First-principles data

1. HfTiPt9In [I4/mmm]: HSE06 calculated bandgap energy 0.00 eV
2. TiNb3S4Se4 [P3m1]: optB88-vdW electronic DOS in a window of about ±0.4 eV centered on the Fermi energy 0.638 states/eV per atom, maximum site-projected spin moment 0.002 μB